Q: What does r²SCAN+rVV10 give for the (100) surface of Lu2Se2S in Fddd?
A: The semilocal ionisation energy is 5.60 eV and the semilocal electron affinity is 4.05 eV.

Q: What does r²SCAN+U give for Ir₈Cu₈Sr₁₅LiO₄₈ in P1?
A: The energy of formation is -1.84 eV/atom.